Calculated properties

Hf2SnVO8 (space group Cmm2)
functional: DFT-PBEsol
formation energy from the elements: -2.73 eV per atom

InGaAl4P2Sb4 (space group Cm)
functional: r²SCAN+SOC
formation energy from the elements: -0.34 eV per atom

Zr6AgP2 (space group P-62m)
functional: hybrid DFT (HSE06)
remark: doubtful: it includes the strain energy of another functional's geometry
formation energy from the elements: -0.69 eV per atom

K2ScRuO6 (space group Fm-3m)
functional: DFT (r2SCAN)
formation energy from the elements: -1.97 eV per atom

CaTlSbBr2F4 (space group C2)
functional: DFT-PBEsol
formation energy from the elements: -2.20 eV per atom

RbScC2O6 (space group R-3)
functional: optB86b-vdW
formation energy from the elements: -2.27 eV per atom

Ca3W2N6 (space group I4/mmm)
functional: DFT-PBEsol
formation energy from the elements: -1.03 eV per atom

CsRbCdZnF6 (space group F-43m)
functional: DFT (r2SCAN)
formation energy from the elements: -2.76 eV per atom

Mn3ZnO4 (space group P-43m)
functional: r²SCAN+rVV10
remark: not the ground state
formation energy from the elements: -1.79 eV per atom

BaSrOsH6 (space group F-43m)
functional: PET-OMat-S+D3(BJ) (machine-learned potential)
formation energy from the elements: -0.59 eV per atom

BaNiCu2 (space group R-3m)
functional: mBEEF
formation energy from the elements: -0.04 eV per atom

Mg2YAs2 (space group P-3m1)
functional: SOGGA
formation energy from the elements: -0.84 eV per atom

Sc3CuO (space group Pm-3m)
functional: vdW-DF-C09
formation energy from the elements: -1.42 eV per atom

CdAl2Se4 (space group I-42m)
functional: rMS-RPBEl
formation energy from the elements: -0.77 eV per atom

Y4AlGaSi4 (space group C2/m)
functional: DFT (LDA)
formation energy from the elements: -0.80 eV per atom

VRuTaO6 (space group P4_2nm)
functional: MS0
remark: doubtful: it includes the strain energy of another functional's geometry
formation energy from the elements: -2.27 eV per atom

HHgCl3 (space group P-1)
functional: PET-MAD-S 1.6+D3(BJ) (machine-learned potential)
formation energy from the elements: -0.73 eV per atom

InAlSSe (space group Pm)
functional: r²SCAN+D3(BJ)
formation energy from the elements: -0.80 eV per atom

Zr5TaIr2 (space group P-4m2)
functional: DFT (r2SCAN)
formation energy from the elements: -0.46 eV per atom

Ga4Se5S (space group Cm)
functional: HSE06+D3(BJ)
formation energy from the elements: -0.66 eV per atom

Ge3Al5 (space group Cmmm)
functional: DFT-PBEsol
formation energy from the elements: 0.09 eV per atom

Ni2AuGa (space group Fm-3m)
functional: MACE-MPA-0 (machine-learned potential)
formation energy from the elements: -0.16 eV per atom

Ta2VMnCo2 (space group C2/m)
functional: DFT-PBEsol
formation energy from the elements: -0.28 eV per atom

Au2Ag3 (space group C2/m)
functional: MACE-MPA-0 (machine-learned potential)
formation energy from the elements: -0.05 eV per atom

Sc3Cu2Zn (space group P4/mmm)
functional: DFT (r2SCAN)
formation energy from the elements: -0.33 eV per atom

AgRu2 (space group I4/mcm)
functional: DFT-PBEsol
formation energy from the elements: 0.98 eV per atom

Lu6Al2O (space group Fm-3m)
functional: DFT (r2SCAN)
formation energy from the elements: -0.86 eV per atom

IrCu2Al (space group F-43m)
functional: DFT-PBEsol
formation energy from the elements: -0.29 eV per atom

Sc4InB2S (space group P-6m2)
functional: hybrid DFT (HSE06)
remark: doubtful: it includes the strain energy of another functional's geometry
formation energy from the elements: -0.71 eV per atom

Ta3Cu (space group P4/mmm)
functional: PET-OMat-S (machine-learned potential)
formation energy from the elements: 0.08 eV per atom

WRuNi2 (space group I4/mmm)
functional: DFT-PBEsol
formation energy from the elements: -0.03 eV per atom

TiNb2CN2 (space group I4/mmm)
functional: GAM
formation energy from the elements: -0.42 eV per atom